First-principles data

When Ca$_{3}$Mg$_{6}$Sb$_{2}$PAs$_{3}$ (P31m, No. 157) is calculated with HSE06, the E$_{form}$ is -0.98 eV/atom.
When In2AlGaSe4 (P1) is calculated with r2SCAN (remark: doubtful: it includes the strain energy of another functional's geometry), the E$_{form}$ is -0.67 eV/atom.
When Hg$_{3}$SeTe$_{2}$ (Cc, No. 9) is calculated with PBEsol+D3(BJ) (remark: doubtful: it includes the strain energy of another functional's geometry), the E$_{form}$ is -0.09 eV/atom.
When CeCuCd (P-62m, No. 189) is calculated with PBEsol, the E$_{form}$ is -0.12 eV/atom.
We ran vdW-DF2 on orthorhombic SnHgCu₂SSe₃ (Amm2) and found that its E$_{form}$ is -0.24 eV/atom.
When Ag$_{2}$ZnGeSe$_{3}$Te (Cm, No. 8) is calculated with SG4, the E$_{form}$ is -0.19 eV/atom.
As measured, P4O6 (monoclinic, P21/m) has a formation enthalpy of -1640 kJ/mol (298 K). When P$_{2}$O$_{3}$ (Cmc2$_{1}$, No. 36) is calculated with PBEsol+D3(BJ), the E$_{form}$ is -1.52 eV/atom.
We ran PBEsol on Rb$_{2}$Sb$_{2}$SSe$_{3}$ (P1, No. 1) and found that its E$_{form}$ is -0.68 eV/atom.